Calculated properties

According to Stillinger-Weber (force field), ordered HgS0.5Se0.5 (P3m1, No. 156) has an elastic stiffness constant C44 of 19.19 GPa, a VRH Poisson's ratio of 0.340, a speed of sound (longitudinal, polycrystalline) of 3.314 km/s, a transverse acoustic velocity vT in polycrystalline form of 1.631 km/s and a Debye temperature derived from elastic moduli of 182.8 K.

At the PBEsol level, MoPt (Pmma) shows a DOS within ~0.2 eV of EF of 0.755 states/eV per atom and a mean magnitude of the group velocity on the Fermi surface of 3.632 10⁵ m/s.

According to HSE06@PBE, Sb_S (3-fold site) in a sheet of Bi2S3 (1/18 substitution) (remark: doubtful) has an ionization potential of 5.86 eV.

At the PET-MAD-S 1.6+D3(BJ) (machine-learned potential) level, an isolated sheet of In4Ga2Se5S (Cm, No. 8) (1-layer) shows a cleavage energy Ecl of 0.30 J m-2.